Crystal & System & Method & Remark & ¹⁷O NMR quadrupolar coupling parameter C_Q [MHz] \\
\hline
amorphous ternary oxide containing indium and gallium in a mole ratio of 1 to 1 & O atom (bonded to 1 In and 2 Ga; 2.69 Å from the defect) at an O vacancy holding one H (charge -1; as H on metal; the missing O was bonded to 1 In and 2 Ga; nearest metals Ga at 1.7 Å, In at 2.0 Å, Ga at 3.0 Å, Ga at 3.5 Å and Ga at 3.5 Å) & LAK on r²SCAN geometries & such values missed their lab check; a learned potential made the glass; it may ionize in a larger cell; metals trap two of the electrons, and in HSE06 such forms are almost never as stable as charge +1; includes a lasting rearrangement of the glass & 4.92 \\